HSE06 on r2SCAN geometries gives an O atom (bonded to 2 In and 1 Zn; 3.16 Å from the defect) at an O vacancy (charge +2; the missing O was bonded to 1 In and 2 Ga; nearest metals Ga at 1.9 Å, Ga at 2.2 Å, In at 2.7 Å, Ga at 3.2 Å and Zn at 3.5 Å) in low-density non-crystalline InGaZnO4 (mass density 5.24 g/cm³) (remark: such values missed their lab check; a learned potential made the glass) a quadrupole coupling C_Q of ¹⁷O of 5.95 MHz.